First-principles data

- Ga2PAs(0001) surface (R-3m), 13.0 Å film: LDA work function Φ 4.21 eV
- IrRuCaSi2(100) surface (I-4m2), 4.1 Å film: r2SCAN+SOC work function Φ 4.25 eV
- InRh2Nb2Sb(110) surface (I-42d), 4.3 Å film: MGGAC work function Φ 4.37 eV
- ScPtGaAl (Cmc21), (110) surface, 11.5 Å film: PBEsol work function Φ 3.45 eV
- VP4 (C2/m), (001) surface, 9.8 Å film: r2SCAN-L work function Φ 5.20 eV
- Sc2FeAl4Ge2 (I4/mmm), (100) surface, 6.0 Å film: EV93 work function Φ 3.84 eV
- Ni3RuY4(110) surface (P4/mmm), 11.8 Å film: r2SCAN work function Φ 3.38 eV
- GaRhYCa(010) surface (Amm2), 8.1 Å film: r2SCAN work function Φ 3.04 eV
- Zr2Co2Au (P4/mbm), (100) surface, 6.9 Å film: r2SCAN+rVV10 work function Φ 3.64 eV
- In5Ge (Cmmm), (100) surface, 10.6 Å film: r2SCAN work function Φ 3.89 eV
- YLa2Mg(110) surface (P4mm), 7.8 Å film: r2SCAN+D3(BJ) work function Φ 3.06 eV
- RhPdZnGa (P4mm), (110) surface, 12.9 Å film: HSE06 work function Φ 4.78 eV
- HfGe, (001) thin film, about 10 Å thick, with Si for the outermost Ge: HSE06 work function Φ 3.55 eV
- Cu2Mg2Ca(100) surface (I4/mmm), 6.2 Å film: PBEsol work function Φ 3.51 eV
- NdZnAsO (P4/nmm), (100) surface, 4.0 Å film: PBEsol+SOC work function Φ 4.33 eV
- Pd2AgCu3, (101) film, about 8 Å thick ({310} on the underlying cubic axes), with Au for the outermost Cu: HSE06 work function Φ 4.61 eV